Simulation summary

Co<sub>2</sub>NbSi (cobalt niobium silicide) (Cmc2<sub>1</sub>, #36) was studied in r2SCAN meta-GGA (remark: the magnetic order is undecided), where its net spin moment equals 0.45 Bohr magnetons per atom. Within r2SCAN meta-GGA, TiW<sub>4</sub>Si<sub>3</sub> (titanium tungsten silicide) (I4/mcm, #140) is found to have a shear modulus G of 145 GPa and an E-modulus of 366 GPa.